DFT results

r2SCAN+rVV10 gives acetic acid adsorbed on bare Ge(100), with buckled dimers (p(2×2)) (coverage 0.78 per nm², intact) a shortest interfacial O-Ge bond, adsorbate O to substrate Ge of 2.04 Å, a maximum change in C–O bond length upon adsorption of -0.054 Å, a maximum change in O–H bond length upon adsorption of 0.041 Å and a largest change in C-C bond length on adsorption of -0.010 Å.